{"formula": "α-quartz SiO2(0001) with 9.7 geminal silanols per nm²", "case": "band of the Si-O stretch of OH bonded to Si (the higher in wavenumber of 2 such; one mode per cell), 1.4 nm² cell", "xc": "r²SCAN+rVV10", "avg. bond length (stretching bonds) [Å]": 1.620, "longitudinal Cartesian force constant between the bonded atoms [eV/Å²]": 27.1, "assigned motion's contribution to the vibrational band [%]": 77}
{"formula": "Si(100)-(2×1) surface made up of H–Si–Si–OH dimers with all OH groups on one side of the row", "case": "band of the antisymmetric C-H stretch of CH2 bonded to C and N (mixed with the antisymmetric C-H stretch of CH3 bonded to N; the higher in wavenumber of 2 such; one mode per cell) at the reacting site after the step O-H* + Hf(NEtMe)4 → O-Hf(NEtMe)3* + HNEtMe, 1.2 nm² cell", "xc": "rev-vdW-DF2", "remark": "the product may have lower forms", "avg. bond length (stretching bonds) [Å]": 1.110}